{"compound": "amorphous InGaZnO4 of low density (5.53 g/cm³)", "system": "O atom (bonded to 3 In; 3.23 Å from the defect) at an O vacancy holding one H (charge +1; as H on metal; the missing O was bonded to 2 In and 1 Ga; nearest metals Ga at 2.0 Å, In at 2.1 Å, In at 2.7 Å, Ga at 3.0 Å and Zn at 3.3 Å)", "method": "LAK on r²SCAN geometries", "remark": "such values missed their lab check; a learned potential made the glass", "oxygen-17 quadrupolar coupling C_Q [MHz]": 2.75}